Computed values

| formula | space group | functional | ħω_p (intraband, unscreened) [eV] | minimum unscreened plasma energy over polarizations [eV] | ħω of the lowest plasmon [eV] | width of the transparent region above the plasmon frequency [eV] | fraction of incident sunlight absorbed by an opaque specimen [%] | daylight transmittance of a 10 nm film [%] |
|---|---|---|---|---|---|---|---|---|
| monoclinic Rb4AuBr7 | C2/m | r2SCAN+rVV10 | 1.98 | 0.01 | 2.58 | 0.76 | 71 | 93 |